{"compound": "tetragonal LiZnGaGeP2S2", "space_group": "P-421m", "system": "temperature: 300", "method": "r²SCAN", "maximum directional lattice thermal conductivity at 300 K from the Boltzmann transport equation with r2SCAN [W/m·K]": 20.53, "isotopically pure average lattice thermal conductivity at 300 K (r2SCAN, BTE) [W/m·K]": 16.62, "fractional four-phonon contribution to the inverse lifetime of heat-carrying phonons at 300 K from Boltzmann transport theory at the r2SCAN level [%]": 9.4, "MFP below which phonons contribute 50% of κ_lat at 300 K (r²SCAN, BTE) [nm]": 170.2, "κ_L along a at 300 K (BTE, r2SCAN) [W/m·K]": 20.53, "κ_L along b at 300 K (r2SCAN, phonon BTE) [W/m·K]": 20.53}
{"compound": "monoclinic Cu2CdSiS4 (0 1 1)", "space_group": "Pc", "method": "r²SCAN", "remark": "may be polar", "surface energy γ [J m-2]": 0.36}
{"compound": "tetragonal Ca-Bi compound CaBi2", "space_group": "I41/amd", "method": "r²SCAN", "r2SCAN resistivity of a square wire of width 8 nm at 300 K [micro-ohm cm]": 47.0}
{"compound": "tetragonal copper mercury gallium sulfide CuHg2GaS4", "space_group": "I-4", "method": "HSE06 with spin-orbit coupling where it matters, at 300 K", "density of states effective mass for electrons m_de with the HSE06 hybrid functional [m_e]": 0.12}
{"compound": "monoclinic Ca3LaHfTaO9", "space_group": "P21/c", "method": "r²SCAN", "volumetric mass density [g/cm³]": 6.31, "decomposition energy (negative if stable) [meV/atom]": 33, "cohesive energy of the solid [eV/atom]": 6.83}
{"compound": "hexagonal scandium arsenide ScAs (30-31)", "space_group": "P-6m2", "method": "r²SCAN", "remark": "perhaps lowered by a distortion", "surface energy γ [J m-2]": 0.96}
{"compound": "rhombohedral magnesium molybdenum oxide Mg3MoO6", "space_group": "R3", "method": "HSE06, of the electrons alone, at long wavelengths", "double refraction": 0.028, "refractive index": 1.979}
{"compound": "Al2SiB2", "space_group": "Pnma", "method": "r²SCAN", "compression modulus [GPa]": 136}
{"compound": "orthorhombic NaLi2In3Se3S3", "space_group": "I212121", "method": "HSE06 with spin-orbit coupling where it matters, over all directions", "m_e* [m_e]": 0.29}
{"compound": "cubic manganese iridium selenide MnIr2Se4", "space_group": "Fd-3m", "method": "r2SCAN, at 300 K with vibrations", "equilibrium volume at 300 K (r2SCAN + phonons) [Å³ per atom]": 21.20}
{"compound": "cubic magnesium cobalt chromium oxide MgCoCr4O8", "space_group": "F-43m", "system": "temperature: 300", "method": "Boltzmann equation in PET-OMat, on a structure that the potential relaxed and DFT didn't", "remark": "without scattering by spins", "BTE-calculated LTC along the b axis at 300 K using a machine-learning force field (MLFF) [W/m·K]": 43.41, "lattice thermal conductivity along the c axis at 300 K (BTE, MLIP) [W/m·K]": 43.41}
{"compound": "Fe2RuTe3Se3", "space_group": "Pmn21", "system": "gap: own, wavelength: 365, period: 100, width: 30, height: 150", "method": "r2SCAN+rVV10, with independent particles", "optical constant n of the film at a wavelength of 365 nm": 3.74, "imaginary refractive index k of the film at 365 nm": 2.54}
{"compound": "6R-CaGe2", "space_group": "R-3m", "method": "r²SCAN", "V/N [Å³ per atom]": 23.4}
{"compound": "trigonal HfSi2As2S2", "space_group": "P-3m1", "system": "temperature: 300", "method": "HSE06+D3", "phonon thermal conductivity along c at 300 K from Boltzmann transport calculations with the HSE06 hybrid functional [W/m·K]": 2.10}
{"compound": "monoclinic SiPo2", "space_group": "P21/c", "method": "r²SCAN", "ΔE_f [eV/atom]": 0.09}
{"compound": "tetragonal CsWReSiN6", "space_group": "I41/a", "method": "HSE06", "computed band gap E_g [eV]": 2.01}
{"compound": "Ba3Sc4O9", "space_group": "R-3", "method": "r²SCAN", "pressure coefficient dν/dP of the highest optical mode at Γ [cm⁻¹ per GPa]": 7.78, "mode Grüneisen parameter γ_i for the highest zone-centre optical mode": 1.41, "∂ω/∂P (highest-energy Raman-active phonon) [cm⁻¹ per GPa]": 6.50, "min. mode Gruneisen parameter at Γ (wavenumbers over 50 cm⁻¹)": 0.22, "B (hydrostatic compression) [GPa]": 132, "frequency of the highest optical mode at q = 0 neglecting LO–TO splitting [cm^-1]": 724}
{"compound": "tetragonal Fe-Ni compound FeNi8", "space_group": "I4/mmm", "system": "j: 0.2, double counting: fixed, bands: r2scan, kelvin: 600", "method": "r2SCAN+DMFT at 600 K with J = 0.2 eV and a fixed double counting, paramagnetic, with an assumed rate for phonons", "remark": "with mostly assumed scattering", "paramagnetic-state electrical resistivity at 600 K from dynamical mean-field theory [micro-ohm cm]": 38}
{"compound": "tetragonal Os3Al2Ge2Si", "space_group": "P-4n2", "method": "HSE06", "computed band gap E_g [eV]": 1.31}
{"compound": "tetragonal Mg12GaP3N4", "space_group": "P4/mmm", "method": "r²SCAN", "shear modulus [GPa]": 70, "Young's modulus (Y) [GPa]": 168}
{"compound": "monoclinic strontium neodymium telluride SrNd2Te4 (1 1 1)", "space_group": "P2/m", "method": "r2SCAN+rVV10", "remark": "4f levels left out", "VBM depth below vacuum [eV]": 5.18}
{"compound": "LiNb3O8", "space_group": "C2/c", "method": "HSE06", "total magnetic moment per atom [μB per atom]": 0.00}
{"compound": "orthorhombic rubidium manganese zirconium fluoride RbMnZrF7 (0 1 0)", "space_group": "Cmcm", "system": "alternate slab termination", "method": "r2SCAN+U+rVV10", "surface energy γ [J m-2]": 0.58}
{"compound": "tetragonal ordered InAs0.5P0.5", "space_group": "I-42d", "system": "temperature: 600", "method": "Boltzmann equation in r2SCAN", "orientation-averaged phonon thermal conductivity at 600 K from r²SCAN Boltzmann transport calculations [W/m·K]": 14.95, "lowest directional κ_L at 600 K (r2SCAN, phonon BTE) [W/m·K]": 14.94, "κ_L,max/κ_L,min at 600 K (r2SCAN, BTE)": 1.00, "⟨Γ/ω⟩ (phonon BTE, r2SCAN, 600 K) [%]": 2.02, "Wigner coherence term as a fraction of the total lattice thermal conductivity at 600 K (r2SCAN, Boltzmann transport) [%]": 1.42}